RbAgCl₂ in P4/mmm, tetragonal by PET-OMAD-S (machine-learned potential) (remark: doubtful: the cell and its end members may not have kept one structure) => RbCl–AgCl mixing energy (Fm-3m endmembers as reference) 164.6 meV atom⁻¹